formula; space group; system; method; result
YThSi2; Cmcm; (021) surface; r2SCAN; adsorption energy of whole N2 in r2SCAN -1.27 eV
GaSeBr; R3m; -; HSE06+D3; calculated band gap 2.72 eV